Task: estimate the TPSS result for ordered LiBr0.75Cl0.25 in Pm-3m, No. 221 (remark: doubtful: it includes the strain energy of another functional's geometry).
Answer: energy of mixing from LiCl and LiBr in the Fm-3m structure 11.20 meV/atom